First-principles data

When HfWSi [Pnma] is calculated with SG4, the formation energy is -0.7 eV/atom.
When ZnCdTi2O6 [R3] (1 + 1 superlattice) is calculated with DFT (r2SCAN), the volume is 11 Å³/atom.